MgRh6P4 [P-6m2, hexagonal], r2SCAN-relaxed structure by LAK + Boltzmann transport with a constant relaxation time (remark: the same calculation in r2SCAN missed its lab check on Hall coefficients for a constant mean free path; the mean Hall coefficient's sign depends on the scattering that is assumed) → initial slope dρ_H/dB of the ordinary Hall resistivity for B ∥ a at 295 K (negative if electron-like) -4.43 ×10⁻¹⁰ m³/C, low-field ordinary Hall coeff. (295 K, B ∥ c, n-type negative) 0.223 ×10⁻¹⁰ m³/C, ordinary ⟨RH⟩ (295 K, B → 0, orientation average) -2.88 ×10⁻¹⁰ m³/C
BaAg2Sn2 [I4/mmm, tetragonal], r2SCAN-relaxed structure by LAK + Boltzmann transport with a constant mean free path (remark: the same calculation in r2SCAN missed its lab check) → initial slope dρ_H/dB of the ordinary Hall resistivity for B ∥ a at 295 K (negative if electron-like) 0.908 ×10⁻¹⁰ m³/C, low-field ordinary Hall coeff. (295 K, B ∥ c, n-type negative) -0.356 ×10⁻¹⁰ m³/C, ordinary ⟨RH⟩ (295 K, B → 0, orientation average) 0.486 ×10⁻¹⁰ m³/C
YNb6Sn6 [P6/mmm, hexagonal], r2SCAN-relaxed structure by r2SCAN + spin-orbit coupling + Boltzmann transport with a constant mean free path (remark: the same calculation in r2SCAN missed its lab check) → initial slope dρ_H/dB of the ordinary Hall resistivity for B ∥ a at 295 K (negative if electron-like) -6.94 ×10⁻¹⁰ m³/C, low-field ordinary Hall coeff. (295 K, B ∥ c, n-type negative) 19.1 ×10⁻¹⁰ m³/C, ordinary ⟨RH⟩ (295 K, B → 0, orientation average) 1.74 ×10⁻¹⁰ m³/C
K4Au7Ge2 [R-3m, rhombohedral], r2SCAN-relaxed structure by r2SCAN + spin-orbit coupling + Boltzmann transport with a constant relaxation time (remark: the same calculation in r2SCAN missed its lab check on Hall coefficients for a constant mean free path) → initial slope dρ_H/dB of the ordinary Hall resistivity for B ∥ a at 295 K (negative if electron-like) -2.27 ×10⁻¹⁰ m³/C, low-field ordinary Hall coeff. (295 K, B ∥ c, n-type negative) -26.9 ×10⁻¹⁰ m³/C, ordinary ⟨RH⟩ (295 K, B → 0, orientation average) -10.5 ×10⁻¹⁰ m³/C
La3InC [Pm-3m, cubic], r2SCAN-relaxed structure by HSE06 + Boltzmann transport with a constant mean free path (remark: the same calculation in r2SCAN missed its lab check) → ordinary RH (295 K, B → 0) 5.76 ×10⁻¹⁰ m³/C
LaCu2Si2 [I4/mmm, tetragonal], r2SCAN-relaxed structure by LAK + Boltzmann transport with a constant mean free path (remark: the same calculation in r2SCAN missed its lab check) → initial slope dρ_H/dB of the ordinary Hall resistivity for B ∥ a at 295 K (negative if electron-like) 4.09 ×10⁻¹⁰ m³/C, low-field ordinary Hall coeff. (295 K, B ∥ c, n-type negative) 1.87 ×10⁻¹⁰ m³/C, ordinary ⟨RH⟩ (295 K, B → 0, orientation average) 3.35 ×10⁻¹⁰ m³/C
Nb2C [Pnma], r2SCAN structure, axes b < c < a by LAK + Boltzmann transport with a constant mean free path (remark: the same calculation in r2SCAN missed its lab check) → initial slope dρ_H/dB of the ordinary Hall resistivity for B ∥ a at 295 K (negative if electron-like) -12.6 ×10⁻¹⁰ m³/C, weak-field ordinary Hall coefficient at 295 K with the magnetic field along the b axis -19.9 ×10⁻¹⁰ m³/C, low-field ordinary Hall coeff. (295 K, B ∥ c, n-type negative) -10.1 ×10⁻¹⁰ m³/C, ordinary ⟨RH⟩ (295 K, B → 0, orientation average) -14.2 ×10⁻¹⁰ m³/C
MgCuSn [F-43m, cubic], r2SCAN-relaxed structure by r2SCAN + Boltzmann transport with a constant relaxation time (remark: this method missed its lab check on Hall coefficients for a constant mean free path) → ordinary RH (295 K, B → 0) 1.72 ×10⁻¹⁰ m³/C
YNi12B6 [R-3m, rhombohedral], r2SCAN-relaxed structure by LAK + Boltzmann transport with a constant mean free path (remark: the same calculation in r2SCAN missed its lab check) → initial slope dρ_H/dB of the ordinary Hall resistivity for B ∥ a at 295 K (negative if electron-like) -1.11 ×10⁻¹⁰ m³/C, low-field ordinary Hall coeff. (295 K, B ∥ c, n-type negative) 1.41 ×10⁻¹⁰ m³/C, ordinary ⟨RH⟩ (295 K, B → 0, orientation average) -0.271 ×10⁻¹⁰ m³/C
Zr5AgSb3 [P63/mcm, hexagonal], r2SCAN-relaxed structure by LAK + Boltzmann transport with a constant mean free path (remark: the same calculation in r2SCAN missed its lab check; so anisotropic that a polycrystal's value can lie far from the mean) → initial slope dρ_H/dB of the ordinary Hall resistivity for B ∥ a at 295 K (negative if electron-like) -1.39 ×10⁻¹⁰ m³/C, low-field ordinary Hall coeff. (295 K, B ∥ c, n-type negative) -29.5 ×10⁻¹⁰ m³/C, ordinary ⟨RH⟩ (295 K, B → 0, orientation average) -10.8 ×10⁻¹⁰ m³/C
WNiP [P-62m, hexagonal], r2SCAN-relaxed structure by HSE06 + Boltzmann transport with a constant relaxation time (remark: the same calculation in r2SCAN missed its lab check on Hall coefficients for a constant mean free path) → initial slope dρ_H/dB of the ordinary Hall resistivity for B ∥ a at 295 K (negative if electron-like) -9.39 ×10⁻¹⁰ m³/C, low-field ordinary Hall coeff. (295 K, B ∥ c, n-type negative) -9.85 ×10⁻¹⁰ m³/C, ordinary ⟨RH⟩ (295 K, B → 0, orientation average) -9.54 ×10⁻¹⁰ m³/C
LaPtSi2 [Cmcm, orthorhombic], r²SCAN geometry, c < a < b setting by r2SCAN + Boltzmann transport with a constant relaxation time (remark: this method missed its lab check on Hall coefficients for a constant mean free path; so anisotropic that a polycrystal's value can lie far from the mean) → initial slope dρ_H/dB of the ordinary Hall resistivity for B ∥ a at 295 K (negative if electron-like) 3.15 ×10⁻¹⁰ m³/C, weak-field ordinary Hall coefficient at 295 K with the magnetic field along the b axis 1.20 ×10⁻¹⁰ m³/C, low-field ordinary Hall coeff. (295 K, B ∥ c, n-type negative) 3.13 ×10⁻¹⁰ m³/C, ordinary ⟨RH⟩ (295 K, B → 0, orientation average) 2.49 ×10⁻¹⁰ m³/C
PdHg [P213, cubic], r2SCAN-relaxed structure by r2SCAN + Boltzmann transport with a constant mean free path (remark: this method missed its lab check) → ordinary RH (295 K, B → 0) -1.37 ×10⁻¹⁰ m³/C
Mg3Pt [P63/mmc, hexagonal], r2SCAN-relaxed structure by PBEsol + Boltzmann transport with a constant mean free path (remark: the same calculation in r2SCAN missed its lab check; a component's sign depends on the scattering that is assumed) → initial slope dρ_H/dB of the ordinary Hall resistivity for B ∥ a at 295 K (negative if electron-like) -0.381 ×10⁻¹⁰ m³/C, low-field ordinary Hall coeff. (295 K, B ∥ c, n-type negative) 1.07 ×10⁻¹⁰ m³/C, ordinary ⟨RH⟩ (295 K, B → 0, orientation average) 0.105 ×10⁻¹⁰ m³/C
TiP-type zirconium monophosphide, r2SCAN-relaxed structure by LAK + Boltzmann transport with a constant mean free path (remark: the same calculation in r2SCAN missed its lab check) → initial slope dρ_H/dB of the ordinary Hall resistivity for B ∥ a at 295 K (negative if electron-like) -13.1 ×10⁻¹⁰ m³/C, low-field ordinary Hall coeff. (295 K, B ∥ c, n-type negative) -3.96 ×10⁻¹⁰ m³/C, ordinary ⟨RH⟩ (295 K, B → 0, orientation average) -10.0 ×10⁻¹⁰ m³/C
NaCl-type scandium phosphide by r2SCAN + Boltzmann transport with electron-phonon scattering (remark: this method missed its lab check on Hall coefficients for a constant mean free path; may not be converged; the functionals disagree on the Hall coefficient's sign) → ordinary RH (295 K, B → 0) -1.32 ×10⁻¹⁰ m³/C, phonon-limited Hall mobility μH at 295 K 8.4 cm² V⁻¹ s⁻¹
Y5Ru2 [C2/c, monoclinic], structure optimized with r2SCAN, axes chosen so that a > c > b by r2SCAN + Boltzmann transport with a constant relaxation time (remark: this method missed its lab check on Hall coefficients for a constant mean free path) → ordinary ⟨RH⟩ (295 K, B → 0, orientation average) -11.4 ×10⁻¹⁰ m³/C
YRhSi [Pnma], r2SCAN structure, axes b < a < c by r2SCAN + spin-orbit coupling + Boltzmann transport with a constant mean free path (remark: the same calculation in r2SCAN missed its lab check) → initial slope dρ_H/dB of the ordinary Hall resistivity for B ∥ a at 295 K (negative if electron-like) 2.48 ×10⁻¹⁰ m³/C, weak-field ordinary Hall coefficient at 295 K with the magnetic field along the b axis 2.38 ×10⁻¹⁰ m³/C, low-field ordinary Hall coeff. (295 K, B ∥ c, n-type negative) -3.71 ×10⁻¹⁰ m³/C, ordinary ⟨RH⟩ (295 K, B → 0, orientation average) 0.382 ×10⁻¹⁰ m³/C
BaAg2Ge2 [I4/mmm], r2SCAN structure by HSE06 + Boltzmann transport with a constant mean free path (remark: the same calculation in r2SCAN missed its lab check) → initial slope dρ_H/dB of the ordinary Hall resistivity for B ∥ a at 295 K (negative if electron-like) 0.493 ×10⁻¹⁰ m³/C, low-field ordinary Hall coeff. (295 K, B ∥ c, n-type negative) -0.015 ×10⁻¹⁰ m³/C, ordinary ⟨RH⟩ (295 K, B → 0, orientation average) 0.323 ×10⁻¹⁰ m³/C
hexagonal ZrRuAs, r2SCAN-relaxed structure by LAK + Boltzmann transport with a constant mean free path (remark: the same calculation in r2SCAN missed its lab check; so anisotropic that a polycrystal's value can lie far from the mean) → initial slope dρ_H/dB of the ordinary Hall resistivity for B ∥ a at 295 K (negative if electron-like) -0.629 ×10⁻¹⁰ m³/C, low-field ordinary Hall coeff. (295 K, B ∥ c, n-type negative) 18.8 ×10⁻¹⁰ m³/C, ordinary ⟨RH⟩ (295 K, B → 0, orientation average) 5.83 ×10⁻¹⁰ m³/C
LaRhSi [P213, cubic], r2SCAN-relaxed structure by LAK + Boltzmann transport with a constant mean free path (remark: the same calculation in r2SCAN missed its lab check) → ordinary RH (295 K, B → 0) 10.9 ×10⁻¹⁰ m³/C
beta-zirconium monosilicide [Cmcm, orthorhombic], lattice parameters ordered b > a > c by r2SCAN + Boltzmann transport with electron-phonon scattering (remark: this method missed its lab check on Hall coefficients for a constant mean free path) → initial slope dρ_H/dB of the ordinary Hall resistivity for B ∥ a at 295 K (negative if electron-like) -10.4 ×10⁻¹⁰ m³/C, weak-field ordinary Hall coefficient at 295 K with the magnetic field along the b axis 2.18 ×10⁻¹⁰ m³/C, low-field ordinary Hall coeff. (295 K, B ∥ c, n-type negative) -18.6 ×10⁻¹⁰ m³/C, ordinary ⟨RH⟩ (295 K, B → 0, orientation average) -8.93 ×10⁻¹⁰ m³/C, lattice-scattering-limited Hall mobility at 295 K based on averages over directions 69 cm² V⁻¹ s⁻¹
TiReSi [P-62m, hexagonal], r2SCAN-relaxed structure by PBEsol + Boltzmann transport with a constant relaxation time (remark: the same calculation in r2SCAN missed its lab check on Hall coefficients for a constant mean free path; so anisotropic that a polycrystal's value can lie far from the mean) → initial slope dρ_H/dB of the ordinary Hall resistivity for B ∥ a at 295 K (negative if electron-like) 8.75 ×10⁻¹⁰ m³/C, low-field ordinary Hall coeff. (295 K, B ∥ c, n-type negative) 21.9 ×10⁻¹⁰ m³/C, ordinary ⟨RH⟩ (295 K, B → 0, orientation average) 13.1 ×10⁻¹⁰ m³/C
orthorhombic zirconium ruthenium phosphide, relaxed using the r2SCAN functional, b the shortest axis and c the longest by PBEsol + Boltzmann transport with a constant relaxation time (remark: the same calculation in r2SCAN missed its lab check on Hall coefficients for a constant mean free path) → initial slope dρ_H/dB of the ordinary Hall resistivity for B ∥ a at 295 K (negative if electron-like) -0.792 ×10⁻¹⁰ m³/C, weak-field ordinary Hall coefficient at 295 K with the magnetic field along the b axis 0.264 ×10⁻¹⁰ m³/C, low-field ordinary Hall coeff. (295 K, B ∥ c, n-type negative) -0.571 ×10⁻¹⁰ m³/C, ordinary ⟨RH⟩ (295 K, B → 0, orientation average) -0.367 ×10⁻¹⁰ m³/C
strontium triarsenide [C2/m, monoclinic], r2SCAN-optimized geometry, lattice parameters a > b > c by r2SCAN + Boltzmann transport with a constant mean free path (remark: this method missed its lab check; without dispersion, so weakly bound layers or chains may lie too far apart; its Fermi surface is small, so slight doping could change this greatly; the mean Hall coefficient's sign depends on the scattering that is assumed; the bands' parts of the mean Hall coefficient nearly cancel, so unequal scattering could change even its sign; so anisotropic that a polycrystal's value can lie far from the mean) → ordinary ⟨RH⟩ (295 K, B → 0, orientation average) -16.7 ×10⁻¹⁰ m³/C
Mo3Se4 [R-3], r2SCAN structure by PBEsol + Boltzmann transport with a constant relaxation time (remark: the same calculation in r2SCAN missed its lab check on Hall coefficients for a constant mean free path) → initial slope dρ_H/dB of the ordinary Hall resistivity for B ∥ a at 295 K (negative if electron-like) 9.60 ×10⁻¹⁰ m³/C, low-field ordinary Hall coeff. (295 K, B ∥ c, n-type negative) 18.2 ×10⁻¹⁰ m³/C, ordinary ⟨RH⟩ (295 K, B → 0, orientation average) 12.5 ×10⁻¹⁰ m³/C
Mo3NiB3 [Cmcm, orthorhombic], r2SCAN-optimized geometry with lattice parameters a < b < c by LAK + Boltzmann transport with a constant mean free path (remark: the same calculation in r2SCAN missed its lab check) → initial slope dρ_H/dB of the ordinary Hall resistivity for B ∥ a at 295 K (negative if electron-like) -3.06 ×10⁻¹⁰ m³/C, weak-field ordinary Hall coefficient at 295 K with the magnetic field along the b axis -1.17 ×10⁻¹⁰ m³/C, low-field ordinary Hall coeff. (295 K, B ∥ c, n-type negative) -3.61 ×10⁻¹⁰ m³/C, ordinary ⟨RH⟩ (295 K, B → 0, orientation average) -2.62 ×10⁻¹⁰ m³/C
ordered Mg0.75Hg0.25 [R32, rhombohedral], r2SCAN-relaxed structure by LAK + Boltzmann transport with a constant mean free path (remark: the same calculation in r2SCAN missed its lab check; the mean Hall coefficient's sign depends on the scattering that is assumed) → initial slope dρ_H/dB of the ordinary Hall resistivity for B ∥ a at 295 K (negative if electron-like) -0.644 ×10⁻¹⁰ m³/C, low-field ordinary Hall coeff. (295 K, B ∥ c, n-type negative) -1.16 ×10⁻¹⁰ m³/C, ordinary ⟨RH⟩ (295 K, B → 0, orientation average) -0.816 ×10⁻¹⁰ m³/C
YPdPb [P-62m], r2SCAN structure by r2SCAN + Boltzmann transport with a constant mean free path (remark: this method missed its lab check; so anisotropic that a polycrystal's value can lie far from the mean) → initial slope dρ_H/dB of the ordinary Hall resistivity for B ∥ a at 295 K (negative if electron-like) -0.150 ×10⁻¹⁰ m³/C, low-field ordinary Hall coeff. (295 K, B ∥ c, n-type negative) 26.8 ×10⁻¹⁰ m³/C, ordinary ⟨RH⟩ (295 K, B → 0, orientation average) 8.83 ×10⁻¹⁰ m³/C
La2TeI2 [R-3m], r2SCAN structure by r2SCAN + spin-orbit coupling + Boltzmann transport with a constant mean free path (remark: the same calculation in r2SCAN missed its lab check; without dispersion, so weakly bound layers or chains may lie too far apart; the mean Hall coefficient's sign depends on the scattering that is assumed; so anisotropic that a polycrystal's value can lie far from the mean; numerically unsure, as it hardly conducts in one direction) → initial slope dρ_H/dB of the ordinary Hall resistivity for B ∥ a at 295 K (negative if electron-like) -7.93 ×10⁻¹⁰ m³/C, low-field ordinary Hall coeff. (295 K, B ∥ c, n-type negative) -8.80 ×10⁻¹⁰ m³/C, ordinary ⟨RH⟩ (295 K, B → 0, orientation average) -8.22 ×10⁻¹⁰ m³/C
YRh2B2C [I4/mmm, tetragonal], r2SCAN-relaxed structure by r2SCAN + Boltzmann transport with a constant mean free path (remark: this method missed its lab check) → initial slope dρ_H/dB of the ordinary Hall resistivity for B ∥ a at 295 K (negative if electron-like) 2.39 ×10⁻¹⁰ m³/C, low-field ordinary Hall coeff. (295 K, B ∥ c, n-type negative) 3.11 ×10⁻¹⁰ m³/C, ordinary ⟨RH⟩ (295 K, B → 0, orientation average) 2.63 ×10⁻¹⁰ m³/C
Pd8In2Se [P4/mmm, tetragonal], r2SCAN-relaxed structure by PBEsol + Boltzmann transport with a constant mean free path (remark: the same calculation in r2SCAN missed its lab check) → initial slope dρ_H/dB of the ordinary Hall resistivity for B ∥ a at 295 K (negative if electron-like) 6.74 ×10⁻¹⁰ m³/C, low-field ordinary Hall coeff. (295 K, B ∥ c, n-type negative) 6.54 ×10⁻¹⁰ m³/C, ordinary ⟨RH⟩ (295 K, B → 0, orientation average) 6.67 ×10⁻¹⁰ m³/C